Calculated properties

crystal; space group; system; theory; remark; result
Al3PO7; R3m; -; SevenNet-0 (machine-learned potential); -; formation energy -2.83 eV/atom
Ru7Rh; P-6m2; -; r²SCAN; -; "density 12.45 g/cm³; mean distance to the nearest neighbour 2.635 Å; lattice constant a 2.702 Å; lattice constant c 17.10 Å; mean distance from the Rh site to its 12 nearest neighbours 2.691 Å"
Eu6STe5; C2/m; -; r²SCAN; -; "density of states within about 0.4 eV of the Fermi level 2.700 states/eV per atom; spin polarisation near the Fermi level 98.21 %; largest spin moment on one atom 6.545 μB"
Al4Se4BrClI2; P1; -; MACE-MPA-0+D3(BJ) (machine-learned potential); without LO-TO splitting; highest zone-center phonon 506 cm-1
In3GaSb4; I-42m; -; PBE0-1/3; -; calculated smallest direct gap 1.434 eV
InSeS; P21/c; -; PET-OMat-S (machine-learned potential); without LO-TO splitting; highest zone-center phonon 317 cm-1
barium arsenide; P-3m1; -; HSE; -; volume 38.1 Å³/atom
PdTeIBr; P21/m; -; r2SCAN+rVV10; -; calculated band gap 0.17 eV
BeCuAgGeSe4; I-4; -; HISS; -; "hole mass (harmonic mean over directions) 0.327 m_e; energy of mixing from BeCu2GeSe4 and BeAg2GeSe4 in the I-42m structure 15.01 meV/atom"
WPd3; I4/mmm; at 2.5 GPa; GGA-PBEsol; -; lowest optical phonon at the zone centre (negative if imaginary) 127.5 cm⁻¹
ZnHg3S3Se; R3m; -; PET-OMAD-S (machine-learned potential); -; "elastic constant C44 14.50 GPa; Poisson's ratio (Hill average) 0.371; longitudinal speed of sound in a polycrystal 3.348 km/s; transverse speed of sound in a polycrystal 1.518 km/s; elastic Debye temperature 175.4 K"
ordered Cd0.5Hg0.5S; Pmn21; -; PET-OMat-S (machine-learned potential); -; "mean lattice thermal conductivity at 300 K 1.592 W/(m K); mean lattice thermal conductivity at 300 K with a single isotope of each element 1.604 W/(m K)"